Calculated properties

amorphous Hf–Zr–Sr–O–N (15.3 at.% Hf, 13.7 at.% Zr, 12.4 at.% Sr, 34.5 at.% O and 24 at.% N)
functional: r²SCAN with HSE06's shift
remark: a learned potential made the glass
theoretical Tauc gap: 3.305 eV
refractive index at 633 nm: 2.276

amorphous Si50Sr27Al23 oxide
functional: r²SCAN+rVV10
remark: a learned potential made the glass; this method failed its lab check; its conductivities tend to be low
Allen-Feldman thermal conductivity (100 K): 0.398 W/(m K)
Allen-Feldman thermal conductivity (150 K): 0.535 W/(m K)
Allen-Feldman thermal conductivity (200 K): 0.629 W/(m K)
Allen-Feldman thermal conductivity (250 K): 0.697 W/(m K)
Allen-Feldman thermal conductivity (400 K): 0.817 W/(m K)
Allen-Feldman thermal conductivity (500 K): 0.860 W/(m K)